{"formula": "HfPtAgCu", "sg": "I4̄m2, No. 119", "case": "on the lattice of HfPtPdCu", "xc": "DFT-HSE06", "calculated Eg [eV]": 0.00}
{"formula": "Al₃GaSb₂Bi₂", "sg": "Fmm2, No. 42", "xc": "DFT-HSE06", "ΔEf [eV/atom]": -0.15}